| formula | symmetry | case | method | calculated ε(lowest unoccupied) − ε(highest occupied) [eV] |
|---|---|---|---|---|
| orthorhombic iron disilicide | - | Pb dopant on a Fe site (site 1 of 2), 1 of 8 replaced | HSE06 | 0.000 |
| InGa5BAs7 | R3m | Be substituting for Ga (site 3 of 5), 20% Be | GAM | 0.000 |